With HSE06 on r2SCAN geometries, we obtain for an O atom (bonded to 1 In, 1 Ga and 2 Zn; 3.23 Å from the defect) at an O vacancy (charge +2; the missing O was bonded to 1 In, 1 Ga and 2 Zn; nearest metals Zn at 2.0 Å, Ga at 2.1 Å, Zn at 2.1 Å, In at 2.9 Å and Zn at 3.1 Å) in amorphous InGaZnO4 of low density (4.75 g/cm³) (remark: such values missed their lab check; a learned potential made the glass) a C_Q(¹⁷O) of 3.91 MHz.